At the ωB97M-V/C-PCM//B3LYP-D4 level, the aqueous cleavage of the Ge-H bond of GeH(GeH3)2-H (a cluster model of germanium) by acid hydrolysis with H3O⁺ (extra explicit H2O: 3, etchant: 1 mol/L, pathway: direct, no adduct) (remark: this method missed its lab check; ωB97M-V's barriers for Ge and SiGe are far above those from measured etch rates) shows an effective activation Gibbs energy at 25 °C (maximum rise above the lowest preceding minimum, reactants included) of 148.2 kJ/mol and a log10 of the per-bond transition state theory rate in s⁻¹ at 25 °C in 1 M etchant of -13.2.
At the r2SCAN-D4/SMD//B3LYP-D4 level, HF2⁻ attack on a Zr(OH)3-OZr(OH)3 cluster representing ZrO2 with Zr–O bond rupture in aqueous medium (3 additional explicit water molecules, 1 M etchant, pathway in which the metal first binds the incoming group) (remark: this method missed its lab check; the metal has fewer neighbors than in many solids, so may react far more easily than its film; the metal may hold too few waters; ωB97M-V's barriers on metals are below measured ones; forms with a further bridge, which can be much lower, were left out) shows an effective activation Gibbs energy at 25 °C (maximum rise above the lowest preceding minimum, reactants included) of 50.5 kJ/mol and a log10 of the per-bond transition state theory rate in s⁻¹ at 25 °C in 1 M etchant of 3.9.
At the r2SCAN-D4/SMD//B3LYP-D4 level, the cleavage of the Ge–Ge bond in the Ge cluster model Ge(GeH3)F2-GeH3 by aqueous OH⁻ (3 extra explicit H2O, [etchant] = 1 M, associative pathway) (remark: this method missed its lab check; ωB97M-V's barriers for Ge and SiGe are far above those from measured etch rates) shows an effective activation Gibbs energy at 25 °C (maximum rise above the lowest preceding minimum, reactants included) of 94.8 kJ/mol and a log10 of the per-bond transition state theory rate in s⁻¹ at 25 °C in 1 M etchant of -3.8.
At the ωB97M-V/SMD//B3LYP-D4 level, the aqueous cleavage of the Si-O bond of Si(OH)2-O in the ring Si(OH)2O(SiH2O)2 (a cluster model of strained SiO2) by F⁻ (3 extra explicit H2O, [etchant] = 1 M, associative pathway) (remark: this method missed its lab check) shows an effective activation Gibbs energy at 25 °C (maximum rise above the lowest preceding minimum, reactants included) of 43.7 kJ/mol, a log10 of the per-bond transition state theory rate in s⁻¹ at 25 °C in 1 M etchant of 5.1 and a base-10 logarithm of the second-order rate constant per bond in L/(mol·s) from the Eyring equation at 25 °C and infinite dilution of 5.1.
According to LC-ωPBE-D3(BJ)/SMD//B3LYP-D4, aqueous Ti–N bond cleavage by HF and H3O⁺ in the Ti(OH)3-NHTi(OH)3 cluster model of an oxidized titanium nitride surface (route starting with metal binding of the new group, in 1 M pre-associated etchant with 3 extra explicit solvent waters) (remark: this method missed its lab check; the metal has fewer neighbors than in many solids, so may react far more easily than its film; the metal may hold too few waters; ωB97M-V's barriers on metals are below measured ones; forms with a further bridge, which can be much lower, were left out) has an effective activation Gibbs energy at 25 °C (maximum rise above the lowest preceding minimum, reactants included) of 27.4 kJ/mol and a log10 of the Eyring rate constant per bond (s⁻¹) at 25 °C and 1 M preassociated etchant of 8.0.
According to ωB97M-V/C-PCM//B3LYP-D4, the aqueous cleavage of the Ge-Ge bond of Ge(GeH3)(OH)2-GeH3 (a cluster model of germanium) by water (helped by ethylenediamine) (3 extra explicit H2O, [etchant] = 1 M, associative pathway) (remark: this method missed its lab check; ωB97M-V's barriers for Ge and SiGe are far above those from measured etch rates) has an effective activation Gibbs energy at 25 °C (maximum rise above the lowest preceding minimum, reactants included) of 83.2 kJ/mol and a log10 of the per-bond transition state theory rate in s⁻¹ at 25 °C in 1 M etchant of -1.8.
At the ωB97M-V/C-PCM//B3LYP-D4 level, the aqueous cleavage of the Si-Si bond of SiH2(OH)-SiH2BH3⁻ (a cluster model of boron-doped silicon) by water (direct mechanism in pure water, no adduct, 3 extra explicit H2O) (remark: this method missed its lab check) shows an effective activation Gibbs energy at 25 °C (maximum rise above the lowest preceding minimum, reactants included) of 183.7 kJ/mol and a log10 of the pseudo-first-order Eyring rate constant per bond in s⁻¹ at 25 °C in pure water of -19.4.
According to ωB97M-V/C-PCM//B3LYP-D4, H3PO4-mediated hydrolytic scission of the Si–O bond in aqueous Si(OH)3-OAl(OH)2(H2O) (a molecular model of aluminum silicate) (3 additional explicit water molecules, 1 M etchant, associative pathway, not the lowest path found) (remark: this method missed its lab check; the metal has fewer neighbors than in many solids, so may react far more easily than its film; the metal may hold too few waters; forms with a further bridge, which can be much lower, were left out) has an effective activation Gibbs energy at 25 °C (maximum rise above the lowest preceding minimum, reactants included) of 88.6 kJ/mol.
At the ωB97M-V/C-PCM//B3LYP-D4 level, the aqueous cleavage of the Si-O bond of Si(OH)3-OC2H5 (a cluster model of deposited SiO2) by HF2⁻ (3 extra explicit H2O, [etchant] = 1 M, associative pathway) (remark: this method missed its lab check) shows an effective activation Gibbs energy at 25 °C (maximum rise above the lowest preceding minimum, reactants included) of 48.8 kJ/mol and a log10 of the per-bond transition state theory rate in s⁻¹ at 25 °C in 1 M etchant of 4.2.
According to PBE0-D3(BJ)/SMD//B3LYP-D4, aqueous-phase scission of the germanium–oxygen bond in GeCl(OH)2-OGeH3 (a molecular model for GeO2) by H2O2 (whose oxygen–oxygen bond stays intact) (3 extra explicit H2O, [etchant] = 1 M, associative pathway) (remark: this method missed its lab check) has an effective activation Gibbs energy at 25 °C (maximum rise above the lowest preceding minimum, reactants included) of 51.8 kJ/mol and a log10 of the per-bond transition state theory rate in s⁻¹ at 25 °C in 1 M etchant of 3.7.
At the r2SCAN-D4/SMD//B3LYP-D4 level, OH⁻ attack on a Si(OH)3-NHCH3 cluster representing SiCN with Si–N bond rupture in aqueous medium (3 extra explicit H2O, [etchant] = 1 M, associative pathway) (remark: this method missed its lab check; ωB97M-V's Si-N barriers are far below those from measured etch rates) shows an effective activation Gibbs energy at 25 °C (maximum rise above the lowest preceding minimum, reactants included) of 51.9 kJ/mol and a log10 of the per-bond transition state theory rate in s⁻¹ at 25 °C in 1 M etchant of 3.7.
According to ωB97M-V/C-PCM//B3LYP-D4, the aqueous cleavage of the Ge-N bond of Ge(OH)3-NHGe(OH)3 (a cluster model of the oxidised surface of a nitride of Ge) by water (3 further explicit waters, in pure water, an alternative to the lowest path found, associative path) (remark: this method missed its lab check) has an effective activation Gibbs energy at 25 °C (maximum rise above the lowest preceding minimum, reactants included) of 66.2 kJ/mol.
At the r2SCAN-D4/SMD//B3LYP-D4 level, Si–N bond cleavage in Si(NH2)3-N(CH3)2 (a cluster model of SiCN) by H3PO4 in aqueous solution (3 extra explicit H2O, [etchant] = 1 M, associative pathway) (remark: this method missed its lab check; probably overstates the barrier, as another protonated group would leave first; ωB97M-V's Si-N barriers are far below those from measured etch rates) shows an effective activation Gibbs energy at 25 °C (maximum rise above the lowest preceding minimum, reactants included) of 48.1 kJ/mol and a log10 of the per-bond transition state theory rate in s⁻¹ at 25 °C in 1 M etchant of 4.4.
According to LC-ωPBE-D3(BJ)/SMD//B3LYP-D4, the aqueous cleavage of the Si-Si bond of SiH-Si across the dimer of a nine-atom cage cut from Si(100) and capped with H (a cluster model of silicon) by F⁻ (3 extra explicit H2O, [etchant] = 1 M, associative pathway) (remark: this method missed its lab check) has an effective activation Gibbs energy at 25 °C (maximum rise above the lowest preceding minimum, reactants included) of 102.4 kJ/mol and a log10 of the per-bond transition state theory rate in s⁻¹ at 25 °C in 1 M etchant of -5.1.
According to PBE0-D3(BJ)/SMD//B3LYP-D4, Ga–P bond cleavage in Ga(OH)2(H2O)-PH2 (a cluster model of GaP) by HF in aqueous solution (pathway other than the lowest located, new ligand first coordinates at the metal center, 6 additional waters treated explicitly, 1 molar etchant) (remark: this method missed its lab check; the metal has fewer neighbors than in many solids, so may react far more easily than its film; the metal may hold too few waters; ωB97M-V's barriers on metals are below measured ones) has an effective activation Gibbs energy at 25 °C (maximum rise above the lowest preceding minimum, reactants included) of 73.3 kJ/mol.
According to r2SCAN-D4/SMD//B3LYP-D4, the aqueous cleavage of the Si-O bond of Si(CH(CH3)2)(OH)2-OSiH3 (a cluster model of a low-k film or a silane's monolayer) by HF (3 further explicit waters, etchant at 1 mol/L, associative path) (remark: this method missed its lab check) has an effective activation Gibbs energy at 25 °C (maximum rise above the lowest preceding minimum, reactants included) of 60.7 kJ/mol and a log10 of the per-bond transition state theory rate in s⁻¹ at 25 °C in 1 M etchant of 2.2.
According to ωB97M-V/SMD//B3LYP-D4, OH⁻ attack on an In(OH)2(H2O)-AsH2 cluster representing InAs with In–As bond rupture in aqueous medium (extra explicit H2O: 3, etchant: 1 mol/L, reaction type: hydrolysis) (remark: this method missed its lab check; the metal has fewer neighbors than in many solids, so may react far more easily than its film; the metal may hold too few waters; ωB97M-V's barriers on metals are below measured ones) has an effective activation Gibbs energy at 25 °C (maximum rise above the lowest preceding minimum, reactants included) of 110.5 kJ/mol and a log10 of the per-bond transition state theory rate in s⁻¹ at 25 °C in 1 M etchant of -6.6.
At the ωB97M-V/SMD//B3LYP-D4 level, the aqueous cleavage of the Si-N bond of Si(OH)3-NHBH2 (a cluster model of SiBN) by HF with H3O⁺ (3 further explicit waters, etchant at 1 mol/L, its parts already together, associative path) (remark: this method missed its lab check; ωB97M-V's Si-N barriers are far below those from measured etch rates) shows an effective activation Gibbs energy at 25 °C (maximum rise above the lowest preceding minimum, reactants included) of 61.6 kJ/mol and a log10 of the Eyring rate constant per bond (s⁻¹) at 25 °C and 1 M preassociated etchant of 2.0.
According to ωB97M-V/SMD//B3LYP-D4, the aqueous oxidation of the Si-H bond of Si(OH)3-H by peracetic acid (3 further explicit waters, etchant at 1 mol/L, an alternative to the lowest path found, multistep oxidation) (remark: this method missed its lab check) has an effective activation Gibbs energy at 25 °C (maximum rise above the lowest preceding minimum, reactants included) of 103.2 kJ/mol.
At the PBE0-D3(BJ)/SMD//B3LYP-D4 level, the aqueous cleavage of the Si-B bond of Si(OH)3-BH3⁻ (a cluster model of boron-doped silicon) by OH⁻ (3 more waters included explicitly, 1 mol dm⁻³ etchant, proceeds dissociatively) (remark: this method missed its lab check; continuum solvation is poor at so high a charge) shows an effective activation Gibbs energy at 25 °C (maximum rise above the lowest preceding minimum, reactants included) of 125.6 kJ/mol and a log10 of the per-bond transition state theory rate in s⁻¹ at 25 °C in 1 M etchant of -9.2.
According to r2SCAN-D4/SMD//B3LYP-D4, the reaction [BF3–F]⁻(aq) + H2O (B–F bond scission) (direct mechanism in pure water, no adduct, 3 extra explicit H2O) (remark: this method missed its lab check) has an effective activation Gibbs energy at 25 °C (maximum rise above the lowest preceding minimum, reactants included) of 127.5 kJ/mol and a log10 of the pseudo-first-order Eyring rate constant per bond in s⁻¹ at 25 °C in pure water of -9.5.
At the ωB97M-V/SMD//B3LYP-D4 level, the aqueous cleavage of the Si-O bond of SiF3-OSi(CH3)3 (a cluster model of a silylated oxide or low-k film) by HF with H3O⁺ (3 extra explicit H2O, [preassociated etchant] = 1 M, associative mechanism) (remark: this method missed its lab check) shows an effective activation Gibbs energy at 25 °C (maximum rise above the lowest preceding minimum, reactants included) of 53.8 kJ/mol and a log10 of the Eyring rate constant per bond (s⁻¹) at 25 °C and 1 M preassociated etchant of 3.4.
At the LC-ωPBE-D3(BJ)/SMD//B3LYP-D4 level, the aqueous cleavage of the Hf-O bond of Hf(OH)3-OAl(OH)2(H2O) (a cluster model of doped or mixed HfO2) by F⁻ (3 additional explicit water molecules, 1 M etchant, pathway in which the metal first binds the incoming group) (remark: this method missed its lab check; the metal has fewer neighbors than in many solids, so may react far more easily than its film; the metal may hold too few waters; ωB97M-V's barriers on metals are below measured ones; forms with a further bridge, which can be much lower, were left out) shows an effective activation Gibbs energy at 25 °C (maximum rise above the lowest preceding minimum, reactants included) of 56.7 kJ/mol and a log10 of the per-bond transition state theory rate in s⁻¹ at 25 °C in 1 M etchant of 2.9.
At the PBE0-D3(BJ)/SMD//B3LYP-D4 level, F⁻ attack on a ScF2(H2O)-OSc(OH)2(H2O) cluster representing Sc2O3 with Sc–O bond rupture in aqueous medium (pathway other than the lowest located, new ligand first coordinates at the metal center, 3 additional waters treated explicitly, 1 molar etchant) (remark: this method missed its lab check; the metal has fewer neighbors than in many solids, so may react far more easily than its film; the metal may hold too few waters; ωB97M-V's barriers on metals are below measured ones; forms with a further bridge, which can be much lower, were left out) shows an effective activation Gibbs energy at 25 °C (maximum rise above the lowest preceding minimum, reactants included) of 48.3 kJ/mol.
At the PBE0-D3(BJ)/SMD//B3LYP-D4 level, H3PO4-assisted water attack on Si(OH)3–OB(OH)2 with Si–O bond rupture in the aqueous phase (molecular model of borosilicate glass) (3 additional explicit water molecules, 1 M etchant, associative pathway, not the lowest path found) (remark: this method missed its lab check) shows an effective activation Gibbs energy at 25 °C (maximum rise above the lowest preceding minimum, reactants included) of 71.4 kJ/mol.
According to r2SCAN-D4/SMD//B3LYP-D4, the cleavage of the Ge-H bond in GeH3-H by aqueous F⁻ (extra explicit H2O: 3, etchant: 1 mol/L, pathway: direct, no adduct) (remark: this method missed its lab check; ωB97M-V's barriers for Ge and SiGe are far above those from measured etch rates) has an effective activation Gibbs energy at 25 °C (maximum rise above the lowest preceding minimum, reactants included) of 151.9 kJ/mol and a log10 of the per-bond transition state theory rate in s⁻¹ at 25 °C in 1 M etchant of -13.8.
According to PBE0-D3(BJ)/SMD//B3LYP-D4, B–O bond cleavage in B(OH)F-OSi(OH)3 (a borosilicate glass cluster model) by HF in aqueous solution (3 extra explicit H2O, [etchant] = 1 M, associative pathway) (remark: this method missed its lab check) has a Gibbs free energy barrier at 25 °C (largest rise from the reactants or any preceding minimum, including off-path minima) of 50.6 kJ/mol and a log10 of the per-bond transition state theory rate in s⁻¹ at 25 °C in 1 M etchant of 3.9.
At the LC-ωPBE-D3(BJ)/SMD//B3LYP-D4 level, Si–O bond cleavage in Si(OH)F2-OSiH3 (a cluster model of SiO2) by HCl in aqueous solution (3 extra explicit H2O, [preassociated etchant] = 1 M, associative mechanism) (remark: this method missed its lab check) shows an effective activation Gibbs energy at 25 °C (maximum rise above the lowest preceding minimum, reactants included) of 84.9 kJ/mol and a log10 of the Eyring rate constant per bond (s⁻¹) at 25 °C and 1 M preassociated etchant of -2.1.
At the LC-ωPBE-D3(BJ)/SMD//B3LYP-D4 level, the aqueous cleavage of the Si-Cl bond of SiH(SiH3)2-Cl (a cluster model of silicon after a halogen's etch) by acid hydrolysis with H3O⁺ (3 further explicit waters, etchant at 1 mol/L, direct path with no adduct) (remark: this method missed its lab check; probably too high, as the hydronium must stay beside the bond) shows an effective activation Gibbs energy at 25 °C (maximum rise above the lowest preceding minimum, reactants included) of 109.1 kJ/mol and a log10 of the per-bond transition state theory rate in s⁻¹ at 25 °C in 1 M etchant of -6.3.
At the r2SCAN-D4/SMD//B3LYP-D4 level, the cleavage of the Ge–Ge bond in the Ge cluster model GeH2(OH)-GeH3 by aqueous HF2⁻ (extra explicit H2O: 3, etchant: 1 mol/L, pathway: direct, no adduct) (remark: this method missed its lab check; the vibrations don't confirm a saddle; ωB97M-V's barriers for Ge and SiGe are far above those from measured etch rates) shows an effective activation Gibbs energy at 25 °C (maximum rise above the lowest preceding minimum, reactants included) of 119.2 kJ/mol and a log10 of the per-bond transition state theory rate in s⁻¹ at 25 °C in 1 M etchant of -8.1.
According to ωB97M-V/SMD//B3LYP-D4, the aqueous oxidation of the Ge-Ge bond of GeH3-GeH3 (a cluster model of germanium) by HO2⁻ (3 further explicit waters, etchant at 1 mol/L, one-step oxidation) (remark: this method missed its lab check; probably too high, as this functional overestimates saddles with a long O-O bond; ωB97M-V's barriers for Ge and SiGe are far above those from measured etch rates) has an effective activation Gibbs energy at 25 °C (maximum rise above the lowest preceding minimum, reactants included) of 122.6 kJ/mol, a log10 of the per-bond transition state theory rate in s⁻¹ at 25 °C in 1 M etchant of -8.7 and a base-10 logarithm of the second-order rate constant per bond in L/(mol·s) from the Eyring equation at 25 °C and infinite dilution of -8.7.
At the PBE0-D3(BJ)/SMD//B3LYP-D4 level, the aqueous cleavage of the Si-Si bond of Si(SiH3)(PH2)(OH)-SiH3 (a cluster model of silicon with phosphorus) by HF (3 additional explicit water molecules, 1 M etchant, associative pathway, not the lowest path found) (remark: this method missed its lab check) shows an effective activation Gibbs energy at 25 °C (maximum rise above the lowest preceding minimum, reactants included) of 97.8 kJ/mol.